Calculated properties

At the ωB97M-V//ωB97X-D3(BJ) level, the gas-phase dissociation SbCl2(OtBu)⁻ → SbCl2⁻ + OtBu (remark: not checked against measurements; a ground state's spin is unsure) shows an energy of dissociation at 0 K of 2.77 eV. According to ωB97M-V//ωB97X-D3(BJ), the gas-phase dissociation WCl5(NEt2)⁺ → WCl5⁺ + NEt2 (remark: not checked against measurements; the ion is at best metastable) has an energy of dissociation at 0 K of 2.13 eV. According to ωB97M-V//ωB97X-D3(BJ), the gas-phase dissociation SbCl2(NHtBu)⁺ → SbCl2 + NHtBu⁺ (rearranged) (remark: not checked against measurements; the ion is at best metastable) has an energy of dissociation at 0 K of -0.78 eV. According to ωB97M-V//ωB97X-D3(BJ), the gas-phase dissociation LaH(NEtMe)2⁺ → La(NEtMe)2 + H⁺ (remark: not checked against measurements) has an energy of dissociation at 0 K of 9.75 eV.